First-principles data

Crystal	Space group	Case	Method	Remark	Result	experimental value
MnGa<sub>3</sub>	Fmmm	-	DFT (r2SCAN)	-	lattice parameter a 5.446 Å; b-axis lattice constant 5.411 Å; lattice constant c 8.373 Å; ρ<sub>calc</sub> 7.110 g cm⁻³; mean nearest-neighbour distance 2.705 Å; avg. distance from Ga to its 12 NNs 2.798 Å	-
Fe<sub>2</sub>Ga<sub>2</sub>S<sub>5</sub>	-	ultrathin sheet	DFT (r2SCAN)	-	lattice parameter a 3.519 Å; thickness d from the bottommost to the topmost atom 11.25 Å	-
hexagonal Pd<sub>2</sub>Ge	P-62m	Ag on the Pd site (11-fold site), 8.33% Ag	DFT (r2SCAN)	-	lattice parameter a 6.720 Å; lattice constant c 3.490 Å; average bond length at the dopant site (11 nearest neighbors) 2.835 Å; per-atom volume change ΔV/V<sub>0</sub> 1.144 %	-
MnGaGe	P4/nmm	Ti on the Mn site, 1 in 8	DFT (PBEsol)	-	lattice parameter a 3.889 Å; lattice constant c 5.870 Å; average bond length at the dopant site (12 nearest neighbors) 2.670 Å; per-atom volume change ΔV/V<sub>0</sub> 2.663 %	-
ScPd	Cmcm	-	DFT (r2SCAN)	-	lattice parameter a 3.377 Å; b-axis lattice constant 9.843 Å; lattice constant c 4.477 Å; ρ<sub>calc</sub> 6.758 g cm⁻³; mean nearest-neighbour distance 2.691 Å; shortest interatomic distance 2.691 Å	-
BeCd<sub>3</sub>S<sub>4</sub>	I-42m	Ga on the Cd site (site 2 of 2), 1 in 12	DFT (r2SCAN)	-	lattice parameter a 5.643 Å; lattice constant c 11.05 Å; average bond length at the dopant site (4 nearest neighbors) 2.410 Å; per-atom volume change ΔV/V<sub>0</sub> -0.249 %	-
6H-SiC	-	O on the C site (site 3 of 3), 1 in 24	DFT (r2SCAN)	-	lattice parameter a 3.085 Å; lattice constant c 15.12 Å; per-atom volume change ΔV/V<sub>0</sub> 0.498 %	-
ScSe	P6<sub>3</sub>/mmc	S on the Se site (site 1 of 2), 1 in 16	DFT (r2SCAN)	-	lattice parameter a 3.812 Å; lattice constant c 12.85 Å; average bond length at the dopant site (6 nearest neighbors) 2.520 Å; per-atom volume change ΔV/V<sub>0</sub> -0.817 %	-
CsSbCl6	R-3	-	DFT (r2SCAN)	-	lattice parameter a 9.694 Å; lattice constant c 8.980 Å	-
CaTiSb<sub>2</sub>	R-3m	-	DFT (r2SCAN)	-	lattice parameter a 4.095 Å; lattice constant c 21.75 Å	-
YGa<sub>2</sub>Sb	P4/mmm	As on the Sb site, 1 in 8	DFT (r2SCAN)	-	lattice parameter a 4.481 Å; lattice constant c 4.323 Å; average bond length at the dopant site (12 nearest neighbors) 3.071 Å; per-atom volume change ΔV/V<sub>0</sub> -1.139 %	-
ZnV<sub>2</sub>O<sub>4</sub>	I4<sub>1</sub>/amd	Ru on the vanadium site, 1 in 8	DFT (PBEsol)	-	lattice parameter a 5.857 Å; lattice constant c 8.371 Å; average bond length at the dopant site (6 nearest neighbors) 2.069 Å; per-atom volume change ΔV/V<sub>0</sub> 0.500 %	-
α-KTe	-	Rb on the K site (site 1 of 2), 1 in 18	DFT (r2SCAN)	-	lattice parameter a 9.596 Å; lattice constant c 6.539 Å; average bond length at the dopant site (6 nearest neighbors) 3.637 Å; per-atom volume change ΔV/V<sub>0</sub> 0.632 %	-
Co<sub>2</sub>Ge<sub>3</sub>O<sub>8</sub>	C2/m	Sb on the Ge site (site 2 of 2), 1 in 6	DFT (r2SCAN)	-	lattice parameter a 9.740 Å; b-axis lattice constant 5.824 Å; lattice constant c 4.965 Å; average bond length at the dopant site (6 nearest neighbors) 2.004 Å; per-atom volume change ΔV/V<sub>0</sub> 3.124 %	-
In<sub>5</sub>GaAsSb<sub>5</sub>	P3m1	Se on the As site, 1 in 4	DFT (r2SCAN)	-	lattice parameter a 4.549 Å; lattice constant c 22.31 Å; average bond length at the dopant site (4 nearest neighbors) 2.837 Å; per-atom volume change ΔV/V<sub>0</sub> 0.779 %	-
L12 Ni<sub>3</sub>Sn	-	Ca on the Sn site, 1 in 8	DFT (r2SCAN)	-	lattice parameter a 3.701 Å; average bond length at the dopant site (12 nearest neighbors) 2.679 Å; per-atom volume change ΔV/V<sub>0</sub> 1.061 %	-
Tl<sub>5</sub>F<sub>3</sub>Br<sub>2</sub>	C2/m	Cl on the F site (4-fold site), 1 in 9	DFT (PBEsol)	doubtful	lattice parameter a 14.77 Å	-
B4PAsSb2	Pmm2	-	DFT (r2SCAN)	-	lattice parameter a 3.500 Å; b-axis lattice constant 3.501 Å; lattice constant c 9.960 Å	-
stannite Cu<sub>2</sub>ZnGeSe<sub>4</sub>	-	Au on the Ge site, 1 in 4	DFT (r2SCAN)	-	lattice parameter a 5.612 Å; lattice constant c 11.11 Å; average bond length at the dopant site (4 nearest neighbors) 2.520 Å; per-atom volume change ΔV/V<sub>0</sub> 0.479 %	-
MgPbSn<sub>2</sub>Te<sub>4</sub>	P2/m	Sb on the Pb site, 1 in 4	DFT (r2SCAN)	-	lattice parameter a 7.733 Å; b-axis lattice constant 4.459 Å; lattice constant c 7.773 Å; average bond length at the dopant site (6 nearest neighbors) 3.132 Å; per-atom volume change ΔV/V<sub>0</sub> -0.774 %	-
Hf<sub>2</sub>Pd<sub>3</sub>In	P-3m1	Al on the In site, 1 in 6	DFT (r2SCAN)	-	lattice parameter a 4.609 Å; lattice constant c 11.54 Å; average bond length at the dopant site (14 nearest neighbors) 2.951 Å; per-atom volume change ΔV/V<sub>0</sub> -1.198 %	-
PdIn	C2/m	-	DFT (r2SCAN)	-	lattice parameter a 13.15 Å; b-axis lattice constant 4.424 Å; lattice constant c 7.586 Å; ρ<sub>calc</sub> 9.837 g cm⁻³; mean nearest-neighbour distance 2.723 Å; angle between the a and c axes of the conventional cell 122.2 deg	-
LiZn<sub>2</sub>GaS<sub>4</sub>	I-42m	Al on the Zn site, 1 in 8	DFT (r2SCAN)	-	lattice parameter a 5.472 Å; lattice constant c 10.66 Å; average bond length at the dopant site (4 nearest neighbors) 2.286 Å; per-atom volume change ΔV/V<sub>0</sub> 1.360 %	-
hP12-WB<sub>2</sub>	P6<sub>3</sub>/mmc	-	DFT (r2SCAN)	-	lattice parameter a 3.012 Å; lattice constant c 13.95 Å	a = 2.983, c = 13.879 Å (hexagonal)
BaAuGe	P6<sub>3</sub>/mmc	Zn on the Au site, 1 in 8	DFT (r2SCAN)	-	lattice parameter a 4.461 Å; lattice constant c 9.804 Å; average bond length at the dopant site (3 nearest neighbors) 2.500 Å; per-atom volume change ΔV/V<sub>0</sub> -0.143 %	-
MgHg2Zn2Se5	I-4m2	Cd substituting for Mg, 1 in 5	hybrid DFT (HSE06)	-	lattice parameter a 4.196 Å; lattice constant c 29.87 Å; average bond length at the dopant site (4 nearest neighbors) 2.641 Å; per-atom volume change ΔV/V<sub>0</sub> 0.393 %	-
Y12In3Al	P4/mmm	Sn substituting for In (site 2 of 2), 1 in 6	DFT (r2SCAN)	-	lattice parameter a 4.837 Å; lattice constant c 19.37 Å; average bond length at the dopant site (12 nearest neighbors) 3.425 Å; per-atom volume change ΔV/V<sub>0</sub> -0.273 %	-
Rh5Ge2Si	Pbam	Zn substituting for Si, 1 in 4	DFT (r2SCAN)	-	lattice parameter a 5.378 Å; b-axis lattice constant 10.23 Å; lattice constant c 3.996 Å; average bond length at the dopant site (8 nearest neighbors) 2.545 Å; per-atom volume change ΔV/V<sub>0</sub> -0.431 %	-
Sn3Ge7Si2	P3m1	-	DFT (r2SCAN)	-	lattice parameter a 4.112 Å; lattice constant c 20.65 Å	-
TlPbBr3	Cmcm	-	hybrid DFT (HSE06)	-	lattice parameter a 4.436 Å; b-axis lattice constant 14.59 Å; lattice constant c 11.20 Å	-
Mn<sub>2</sub>Fe<sub>2</sub>Ni<sub>3</sub>	I4mm	Pt on the Ni site (next to 4 Fe, 4 Mn and 4 Ni), 6.67% Pt	DFT (PBEsol)	doubtful	lattice parameter a 2.453 Å; lattice constant c 24.67 Å; average bond length at the dopant site (12 nearest neighbors) 2.540 Å; per-atom volume change ΔV/V<sub>0</sub> 1.851 %	-
Sr2MgIr4Sb3	P-4m2	Pb substituting for Sb (5-fold site), 1 in 12	DFT (r2SCAN)	-	lattice parameter a 4.383 Å; lattice constant c 11.22 Å; average bond length at the dopant site (5 nearest neighbors) 2.736 Å; per-atom volume change ΔV/V<sub>0</sub> 0.608 %	-